Simulation summary

1. amorphous HfO2 with 6.7 OH per nm², tetrakis(dimethylamido)hafnium adsorbed on a full inhibitor layer of benzenethiol (bound by PhSH + OH* → C6H5S* + H2O; 4.2 per nm²), 1.19 nm² cell: transition-state theory on r2SCAN+rVV10 (remark: not checked against measurements; one patch of a glass that a learned potential made; with estimated vibrations) activation energy for molecular desorption from the Arrhenius equation at 250 °C 0.63 eV, log10(ν_des / s⁻¹) for desorption of the intact molecule at 250 °C 19.1, 150 °C rate constant for desorption as the intact molecule, as log10(k/s⁻¹) 11.5, 250 °C rate constant for desorption as the intact molecule, as log10(k/s⁻¹) 13.0